DFT results

PdSeS (P2₁/c, no. 14), (001)-oriented surface, 11.6 Å thick film / PBE / E_vac − E_F 4.7 eV
Mo₂As₂O (R3̄m, no. 166), (0001)-oriented surface, 6.3 Å thick film / r2SCAN / E_vac − E_F 4.9 eV